Sc2InN, (10-10) film, about 14 Å thick (on the ordered crystal's own axes), with Al for the outermost In; GGA-PBEsol; mean nearest-neighbour distance: 2.382 Å; thickness between the outermost atoms: 12.73 Å; distance from a substituted site to the nearest host atom in the film: 2.955 Å